First-principles data

According to GGA-PBEsol, tetragonal Cu2As (copper arsenide) [P4/nmm] has a density of states within about 0.4 eV of the Fermi level of 0.323 states/eV per atom.
At the GGA-PBEsol level, a sheet of ZrTe2 [P-3m1] (4 layers) shows a density of states within about 0.2 eV of the Fermi level of 0.344 states/eV per atom.
According to PBE+D3(BJ), a 2D sheet of rhombohedral HfZr2Se6 (hafnium zirconium selenide) [R-3] (2 monolayers) has an electron affinity of 5.2 eV.
At the HSE06@PBE level, the (110) surface of HfMoN2O2 [C2/m] (7.5 Å film) (remark: doubtful: the cells may differ in a second way, such as a distortion that only some of them made, so their differences needn't come from the stated change) shows a calculated band gap of 3.2 eV.
At the DFT-LDA level, fcc titanium(111) (19.0 Å slab) (remark: doubtful: it includes the strain energy of another functional's geometry) shows a surface energy of 2.0 J/m2. Experiment gives Ti (P63/mmc) a mean surface energy of 1.7 J/m².
At the PET-MAD-S 1.6 (machine-learned potential) level, monoclinic Zr4Al2SbP [Pm] shows a shear modulus (Hill average) of 66.43 GPa, a Young's modulus (Hill average) of 167.1 GPa, a highest zone-centre vibration of the computed cell of 350.8 cm⁻¹ and an energy of mixing from Zr2AlSb and Zr2AlP in the Pmn21 structure of 15.29 meV/atom.
At the GGA-PBE level, trigonal KRbAl2Ge2O8 [P3] shows a mean electronic relative permittivity of 2.629, a long-wavelength refractive index (mean over directions) of 1.621 and a birefringence (extraordinary less ordinary index) of -0.012.
At the PBE+D3(BJ) level, ReMo3S3Se2Te3 [Cm] shows a volume of 20 Å³/atom.
According to DFT-LDA, the (010) surface of AuCdSn8 [C222] (11.8 Å film) has a work function of 4.2 eV.
At the MACE-MPA-0 (machine-learned potential) level, Si at the N position (next to 3 Al and 3 Y) in trigonal YInAlN3 (yttrium indium aluminum nitride) [P3m1] (sublattice concentration 1/12) shows a substitution energy of 3.7 eV.
According to GFN1-xTB (tight binding), Bi at the S position (site 1 of 5) in trigonal Nb2W2S5Se3 [P3m1] (sublattice concentration 1/15) has a density of states within about 0.4 eV of the Fermi level of 0.588 states/eV per atom.
According to MACE-MPA-0 (machine-learned potential), Al5PAs4 [R3m] has a volume of 23 Å³/atom.
According to DFT-LDA, cubic Al-Co compound Al3Co [Pm-3m] has a density of states within about 0.2 eV of the Fermi level of 0.363 states/eV per atom and a mean Fermi velocity of 5.651 10⁵ m/s.
According to GGA-PBE, B2 IrAl(110) [Pm-3m] (10.6 Å slab) has a density of states within about 0.2 eV of the Fermi level of 0.320 states/eV per atom.
At the GGA-PBEsol level, monoclinic Co-Cu compound CoCu5 [P2/m] shows a magnetic moment of 0.2 μB/atom.
According to GGA-PBEsol, tetragonal Pt-Al compound Pt3Al(101) [I4/mcm] (4.5 Å slab) has a mean distance to the nearest neighbour of 2.620 Å, a distance between the film's outermost nuclei of 2.204 Å and a shortest distance between two atoms of 2.618 Å.
At the GGA-PBEsol level, the (100) facet of tetragonal AgCuO (silver copper oxide) [P4322] (8.8 Å slab) shows a surface energy of 0.8 J/m2.
According to DFT-LDA, a 2D sheet of rhombohedral MnNiTe2 (manganese nickel telluride) [R3m] (thickness 1 layer) has a density of states within about 0.2 eV of the Fermi level of 0.576 states/eV per atom, a spin polarisation near the Fermi level of 46.39 % and a largest spin moment on one atom of 3.719 μB.
At the GGA-PBE level, Bi at the Sn position in orthorhombic La2SnS5 (lanthanum tin sulfide) [Pbam] (sublattice concentration 1/4) shows a substitution energy of 0.7 eV.
According to GGA-PBE, rhombohedral TiInO3 (titanium indium oxide) [R3c] has a volume of 12 Å³/atom.
According to SevenNet-0 (machine-learned potential), SiGe3N4O2 [P1] has a formation energy of -0.9 eV/atom.
At the GGA-PBE level, a sheet of TaNbSeSTe2 shows an energy of mixing from TaNbSe2Te2 and TaNbS2Te2 as such sheets of -1.450 meV/atom.
According to AM05, the (11-20) facet of rhombohedral Mg4CdSe5 (magnesium cadmium selenide) [R3m] (8.5 Å slab) has an ionization potential of 5.9 eV.
At the GGA-PBE level, Br at the O position (next to 2 Ta and 1 W) in orthorhombic TaWO4 (tantalum tungsten oxide) [Cmmm] (3.12% Br doping) shows a density of states within about 0.4 eV of the Fermi level of 0.442 states/eV per atom.
According to GGA-PBEsol, a neutral Sn-on-Cu antisite in CoCuSn2 [P-3m1] (36-atom cell) has a mean outward shift of the defect site's first shell of neighbours of 0.128 Å and a largest shift of a host atom of 0.185 Å.
According to GGA-PBE, Mn at the Ru position in tetragonal RuNiSi4 (ruthenium nickel silicide) [P4/mmm] (sublattice concentration 1/4) has a lattice constant a of 3.874 Å, a lattice constant c of 5.625 Å, a mean distance from the doped site to its 8 nearest neighbours of 2.381 Å and a change in volume per atom of -1.246 %.
According to AM05, neutral antisite Ge on the Te sublattice (site 3 of 3) in monoclinic PbGe3Te4 [Cm] (24-atom supercell, elemental reference states) (remark: doubtful: it includes the strain energy of another functional's geometry) has a formation energy of 1.6 eV.
At the HSE06 hybrid DFT level, Ge substituting for Al in a sheet of AlS (1 in 18) shows a calculated widest gap near the Fermi level of 2.628 eV and a largest spin moment on one atom of 0.159 μB.
According to r2SCAN meta-GGA, a neutral Cu monovacancy (7-fold site) in monoclinic Cu3Se2 (copper selenide) [Cm] (30-atom simulation cell, Cu-rich chemical potentials) (remark: doubtful: it includes the strain energy of another functional's geometry) has a formation energy of 0.4 eV.
According to r2SCAN+rVV10, the neutral Pb self-interstitial in trigonal Pb2Bi2Te5 (lead bismuth telluride) [P-3m1] (periodic cell with 36 atoms) has a calculated gap between filled and empty levels of 0.000 eV.
At the SevenNet-0 (machine-learned potential) level, the (11-20) surface of Ga3AlP3As [R3m] (5.8 Å film) shows a surface energy of 0.7 J/m2.
At the DFT-LDA level, the (100) surface of Li2FeNiO4 [I-4m2] (5.9 Å film) shows a magnetic moment of 0.4 μB/atom.